Calculated properties

At the r2SCAN+rVV10 level, Cu3Sb (Fm-3m) shows a formation energy per atom of 0.20 eV atom⁻¹. In the lab, Cu3Sb (phase not stated) shows a formation enthalpy of -2.5 kcal/mol, or -0.0271 eV/atom (298 K).